Computed values

* β polymorph of Ga2O3 (C2/m) with 9.5×10²⁰ antimony atoms per cm³ in place of 2.5% of its gallium atoms, r2SCAN cell dimensions of the dopant-free crystal, periodic neutral dopants on 6-coordinate sites with O ligands, local point group m, spin-orbit effects excluded: HSE06 on r2SCAN geometries (remark: not checked against measurements) calculated mean energy of the Sb s level in the gap (above the valence band edge) 2.67 eV, calculated bottom of the Sb s level in the gap (above the valence band edge) 2.64 eV, calculated top of the Sb s level in the gap (above the valence band edge) 2.69 eV, filling of the Sb s level in the gap 100 %, share on Sb of the Sb s level in the gap 36 %
* In2O3 (Ia-3) with Sb on 6.25% of the In sites (1.9×10²¹ cm⁻³), periodic array of neutral dopants, site beside 6 O, at the undoped r2SCAN lattice, no spin-orbit coupling: TASK on r2SCAN geometries (remark: not checked against measurements) calculated mean energy of the Sb s level in the gap (above the valence band edge) 2.45 eV, calculated bottom of the Sb s level in the gap (above the valence band edge) 2.06 eV, calculated top of the Sb s level in the gap (above the valence band edge) 2.60 eV, filling of the Sb s level in the gap 100 %, share on Sb of the Sb s level in the gap 32 %
* InGaZnO4:Sb (R3m) at a doping concentration of 7.7×10²⁰ cm⁻³ (6.25% of Zn replaced), non-SOC calculation, crystal with distinct Ga and Zn layers, ordered array of charge-neutral dopants, local symmetry Cs, undoped lattice constants from r2SCAN: TASK on r2SCAN geometries (remark: not checked against measurements) calculated mean energy of the Sb s level in the gap (above the valence band edge) 1.40 eV, calculated bottom of the Sb s level in the gap (above the valence band edge) 1.29 eV, calculated top of the Sb s level in the gap (above the valence band edge) 1.43 eV, filling of the Sb s level in the gap 100 %, share on Sb of the Sb s level in the gap 30 %